Task: estimate the SCAN+rVV10 result for phosphorus on the sulfur site (next to 1 Mo and 2 Ti) in TiMo2S3Se3 in #8 (1-in-9 replacement) (remark: doubtful: it includes the strain energy of another functional's geometry).
Answer: energy of substitution 1.95 eV

Task: estimate the PET-OMAD-S+D3(BJ) (machine-learned potential) result for tin on the gallium site (site 4 of 8) in Ga8Te3Se3S2 in #8 (1-in-16 replacement).
Answer: energy of substitution 1.02 eV

Task: estimate the TM result for cadmium on the palladium site (site 3 of 3) in FePd3 in #12 (1-in-24 replacement) (remark: doubtful: it includes the strain energy of another functional's geometry).
Answer: energy of substitution -0.14 eV

Task: estimate the r2SCAN result for lithium on the silver site in delafossite AgGaO2 in #166 (1-in-7 replacement).
Answer: energy of substitution -1.98 eV

Q: What does r²SCAN+D4 give for tellurium on the chlorine site in Cs2AgInCl6 in #139 (1-in-18 replacement)?
A: The energy of substitution is 3.38 eV.

Task: estimate the HSE06 result for chlorine on the oxygen site in Zr5Pb3O in #193 (1-in-4 replacement).
Answer: energy of substitution 2.74 eV

Q: What does r2SCAN give for arsenic on the sulfur site (site 2 of 3) in wurtz-stannite Ag2CdGeS4 (1-in-16 replacement)?
A: The energy of substitution is 1.62 eV.

Q: What does PBEsol give for C substituting for N (next to 6 Nb) in TiNb2N3 in P-6m2 (1 in 12)?
A: The energy of substitution is 2.25 eV.

Q: What does r2SCAN give for arsenic on the sulfur site in MnNi3S4 in #215 (1-in-16 replacement)?
A: The energy of substitution is 0.99 eV.

Task: estimate the r²SCAN+rVV10 result for platinum on the titanium site in Ti3Sn in #221 (1-in-24 replacement) (remark: doubtful: it includes the strain energy of another functional's geometry).
Answer: energy of substitution -0.69 eV

Q: What does LDA give for tin on the antimony site in Y3SbO7 in #63 (1-in-4 replacement) (remark: doubtful: it includes the strain energy of another functional's geometry)?
A: The energy of substitution is 0.75 eV.

Task: estimate the r2SCAN result for zirconium on the lanthanum site in CaLaCo4Ge4 in #123 (1-in-4 replacement).
Answer: energy of substitution 0.89 eV

Q: What does vdW-DF give for Nb substituting for Zr in ZrTiSe4 in P2/m (1 in 4) (remark: doubtful: it includes the strain energy of another functional's geometry)?
A: The energy of substitution is 2.05 eV.

Q: What does PBEsol give for niobium on the hafnium site in Ba3ScHf2O9 in #164 (1-in-4 replacement)?
A: The energy of substitution is -0.58 eV.

Q: What does rVV10 give for gallium on the germanium site (next to 2 S and 4 Se) in Sn2Ge2SSe7 in #6 (1-in-4 replacement)?
A: The energy of substitution is -0.45 eV.

Task: estimate the LDA result for Sn substituting for Al (2-fold site) in BaNi2Al9 in P6/mmm (1 in 18) (remark: doubtful: it includes the strain energy of another functional's geometry).
Answer: energy of substitution 1.10 eV

Q: What does r2SCAN give for tin on the phosphorus site in Sr2CaP2O8 in #166 (1-in-8 replacement)?
A: The energy of substitution is 8.49 eV.

Q: What does HSE06 give for lithium on the silver site in PtAg3 in #221 (1-in-24 replacement)?
A: The energy of substitution is -0.85 eV.

Q: What does r2SCAN give for scandium on the yttrium site (next to 2 Ir and 4 Te) in Y4IrTe3 in #65 (1-in-16 replacement)?
A: The energy of substitution is 0.53 eV.

Q: What does PBEsol give for Ag substituting for Mg in SrMg2Cu2Sn2 in R-3m (1 in 8)?
A: The energy of substitution is 0.15 eV.

Q: What does HSE06 give for F substituting for O (next to 2 Ge and 1 Pd) in a sheet of Pd2GeO6 (1 in 30)?
A: The energy of substitution is -1.19 eV.

Q: What does optB88-vdW give for Pt substituting for Li (next to 1 As, 3 Li and 2 Sb) in Cs2Li4AsSb in Pmm2 (1 in 16) (remark: doubtful: it includes the strain energy of another functional's geometry)?
A: The energy of substitution is 1.06 eV.

Task: estimate the HSE06 result for gallium on the zinc site in CaZnTeO5 in #15 (1-in-4 replacement) (remark: doubtful: it includes the strain energy of another functional's geometry).
Answer: energy of substitution 0.38 eV

Task: estimate the HSE06 result for platinum on the iridium site in UIrSi3 in #107 (1-in-5 replacement) (remark: doubtful: it includes the strain energy of another functional's geometry).
Answer: energy of substitution 0.30 eV

Q: What does SevenNet-l3i5 (machine-learned potential) give for sulfur on the oxygen site (next to 2 Al and 1 Ti) in beta-Al2TiO5 in #63 (1-in-30 replacement)?
A: The energy of substitution is 4.51 eV.

Task: estimate the r²SCAN+rVV10 result for indium on the silicon site in BeAg2SiTe4 in #82 (1-in-4 replacement).
Answer: energy of substitution -0.30 eV

Q: What does PBEsol give for germanium on the gallium site (site 3 of 3) in InGa4Al3P8 in #6 (1-in-8 replacement)?
A: The energy of substitution is 1.44 eV.

Task: estimate the LDA result for Cl substituting for O (site 1 of 9) in GaAlO3 in Cm (1 in 27) (remark: doubtful: it includes the strain energy of another functional's geometry).
Answer: energy of substitution 8.14 eV

Q: What does vdW-DF3-opt1 give for lanthanum on the strontium site (site 2 of 2) in Sr3Cu4As4 in #164 (1-in-9 replacement) (remark: doubtful: it includes the strain energy of another functional's geometry)?
A: The energy of substitution is -0.69 eV.

Q: What does MACE-MPA-0 (machine-learned potential) give for oxygen on the carbon site (site 2 of 4) in Si3C2Sn in #156 (1-in-12 replacement)?
A: The energy of substitution is -2.35 eV.

Task: estimate the PBEsol result for tin on the silicon site in Cr3Si-type Mo3Si (1-in-8 replacement).
Answer: energy of substitution 1.75 eV

Task: estimate the r2SCAN result for Ba substituting for La in LaCoH6 in R-3m (1 in 4).
Answer: energy of substitution 2.95 eV